DFT results

crystal & symmetry & case & functional & remark & density of states within about 0.2 eV of the Fermi energy [states/eV per atom] \\
\hline
(110) B19 WIr surface & Pmma, No. 51 & film thickness 3.5 Å & r²SCAN & - & 0.758 \\
(100) Ir$_2$Si surface & Pnma, No. 62 & film thickness 5.3 Å & PBEsol & doubtful & 0.899 \\
BaCo$_2$N$_2$ & I4/mcm, No. 140 & - & vdW-DF2 & - & 0.206 \\
(10-10) CaCuSn surface & P-62m, No. 189 & film thickness 12.7 Å & optB88-vdW & - & 0.538 \\
SrIn5 & P6/mmm & - & r2SCAN+SOC & - & 0.466 \\
(10-10) SrZn$_2$ surface & P6$_3$/mmc, No. 194 & film thickness 15.0 Å & PBEsol & - & 0.572 \\
(10-10) ScAu$_5$ surface & P-62m, No. 189 & film thickness 8.6 Å & WC & - & 0.335 \\
Ti$_3$GaO & Cmcm, No. 63 & - & r²SCAN & - & 0.633 \\
SrNiGe3 & I4mm & - & HSE06 & - & 0.278 \\
(0001) Au$_3$Cu surface & P6$_3$/mmc, No. 194 & film thickness 11.7 Å & HSE06 & doubtful & 0.252 \\
TiPdNiGa & F-43m & (110) surface, 4.2 Å film & vdW-DF-cx & - & 1.042 \\
(100) Zr$_4$RhGa surface & I422, No. 97 & film thickness 16.6 Å & OFR2 & - & 0.996 \\